Calculated properties

ScMn2Ga4 (I4/mmm)
functional: r2SCAN+rVV10
formation energy: -0.41 eV/atom

W$_{2}$N$_{3}$Br$_{3}$ (Pm)
functional: HSE
remark: doubtful: it includes the strain energy of another functional's geometry
formation energy: -0.06 eV/atom